Computed values

[ωB97X-D3(BJ)] gaseous MoCl3(OEt), name: trichloro(ethoxo)molybdenum: largest Cl-Mo-O angle = 116 degrees
[ωB97X-D3(BJ)] gaseous MoCl4(OtBu)⁻, triplet, anion of: (tert-butoxo)tetrachloromolybdenum: largest Cl-Mo-O angle = 116 degrees
[ωB97X-D3(BJ)] gaseous MoCl4(OMe), name: tetrachloro(methoxo)molybdenum: largest Cl-Mo-O angle = 120 degrees